1. a-In-Hf-Zn-O (In:Hf:Zn = 3:1:2) containing an H_i defect, site-averaged value: DFT (r2SCAN) (remark: a learned potential made the glass; not checked against measurements; the RPA puts such levels lower in energy; some of its traps are shallow in r2SCAN, and may ionise in a larger cell) (+/-) transition level below the conduction band -0.61 eV, energy of the conduction band minimum relative to the (+1/-1) transition level, after any downhill hop at each charge -0.62 eV
2. interstitial H in amorphous In-Sn-Zn oxide (In:Sn:Zn = 1:1:1), mean over samples: DD-PBE0 (remark: a learned potential made the glass; not checked against measurements; some of its traps are shallow in r2SCAN, and may ionise in a larger cell) E<sub>CBM</sub> − ε(+1/-1), each charge state in its own ground-state site -0.43 eV
3. interstitial H in amorphous Sn-Zn-O with an Sn/Zn atomic ratio of 1/1, realization no. 4 of the 155-atom cell: DD-PBE0 (remark: a learned potential made the glass; not checked against measurements) E<sub>CBM</sub> − ε(+1/-1) for the lowest-energy site at each q (hydride only at q = -1) -0.75 eV, E<sub>CBM</sub> − ε(+1/-1), each charge state in its own ground-state site -0.14 eV
4. GeSi<sub>3</sub> (P-4m2, tetragonal), interstitial F atom (F<sub>i</sub>), atomically ordered alloy: DD-RSH-CAM (remark: a lower state may be missing; this method missed its lab check) (+/-) transition level below the conduction band 0.21 eV